{"formula": "monoclinic HfO2", "sg": "P21/c", "case": "Lu on Hf's site next to Zr on Hf's site, charge +1, spin 1, about C1 symmetry, nucleus: Lu with 7 O at 2.13 to 2.43 Å, part of the defect, 2.25 Å from the atom with the most spin", "xc": "DD-PBE0 on HSE06 geometries", "remark": "the isotropic part lacks core polarization", "A_iso(¹⁷⁵Lu) [MHz]": -18.4, "anisotropic ¹⁷⁵Lu hyperfine constant b (A∥ = a + 2b) [MHz]": 4.62}